YZr2Rh3 [P4/mmm] was studied in DFT-HSE06 (remark: doubtful: it includes the strain energy of another functional's geometry), where its formation energy from the elements equals -0.99 eV atom⁻¹.
Within r2SCAN+rVV10, Sn<sub>2</sub>Te<sub>3</sub> [R-3m, #166] is found to have a unit-cell parameter a of 4.226 Å, a c-axis length of 30.79 Å, a ρ<sub>calc</sub> of 6.488 g/cm^3 and an average nearest-neighbor distance ⟨d<sub>NN</sub>⟩ of 2.990 Å.
ScIn<sub>3</sub>GaN<sub>5</sub> [R3m, #160] (-2.25% equibiaxial strain in (0001)) was studied in PET-MAD-S 1.6+D3(BJ) (machine-learned potential), where its strain energy per atom equals 13.82 meV atom⁻¹ and its mean in-plane stress (negative in compression) equals -7.054 GPa.
Within DFT-r2SCAN, K<sub>2</sub>MgGeS<sub>4</sub> [I-42m, #121] is found to have a static ε<sub>r</sub> of 7.3.
1T-NbSe<sub>2</sub> [P-3m1, #164] (pressure: 8 GPa) was studied in BEEF-vdW (remark: without LO-TO splitting), where its maximum zone-center phonon frequency (no LO-TO splitting) equals 319 cm-1.
In the lab, InS (β, orthorhombic, Pnnm) shows a band gap of 2.07 eV (indirect). Within PBEsol+D3(BJ), InS [Fmm2, #42] is found to have a theoretical VBM–CBM gap of 0.82 eV.
Within DFT-PBEsol, Ca<sub>2</sub>AuAs [R3m, #160] is found to have a B<sub>0</sub> of 40 GPa.
FrTl<sub>2</sub>TaO<sub>4</sub> [I-42m, #121] was studied in HISS (remark: without LO-TO splitting), where its maximum zone-center phonon frequency (no LO-TO splitting) equals 861 cm-1.
NbSi5C6 [P3m1] was studied in PET-OMAD-S (machine-learned potential) (remark: without LO-TO splitting), where its maximum zone-center phonon frequency (no LO-TO splitting) equals 862 cm-1.
Within DFT-r2SCAN, InGaN<sub>2</sub> [R-3m, #166] (+1.6% equibiaxial strain in (10-10)) is found to have a unit-cell parameter a of 3.130 Å, a c-axis length of 15.72 Å, a ρ<sub>calc</sub> of 7.835 g/cm^3, an average nearest-neighbor distance ⟨d<sub>NN</sub>⟩ of 2.156 Å, a shortest In–X distance (X in the first shell) of 2.313 Å and a longest In–neighbour distance in the first coordination sphere of 2.315 Å.
Ca<sub>2</sub>Al<sub>4</sub>SeS<sub>7</sub> [Pm, #6] was studied in DFT-r2SCAN, where its ρ<sub>calc</sub> equals 2.595 g/cm^3, its average nearest-neighbor distance ⟨d<sub>NN</sub>⟩ equals 2.366 Å, its unit-cell parameter a equals 5.932 Å, its b lattice parameter equals 10.22 Å, its c-axis length equals 5.974 Å and its conventional unit-cell parameter β equals 119.8 degrees.
YScLu<sub>4</sub>Ta<sub>2</sub>O<sub>14</sub> [C2/m, #12] was studied in r2SCAN+D3(BJ), where its effective mass of electrons equals 1.15 m0.